Calculated properties

In4MgPd2Sr [No. 38] was studied in r²SCAN, where its second-order elastic constant C44 equals 21.7 GPa, its second-order elastic constant C55 equals 31.1 GPa and its second-order elastic constant C66 equals 48.5 GPa. Within r²SCAN+rVV10, C15H16AgN3O3S [P-1] is found to have a second-order elastic constant C11 of 18.9 GPa, a second-order elastic constant C12 of 6.7 GPa, a second-order elastic constant C13 of 17.5 GPa, a second-order elastic constant C22 of 31.9 GPa, a second-order elastic constant C23 of 9.5 GPa and a second-order elastic constant C33 of 33.6 GPa.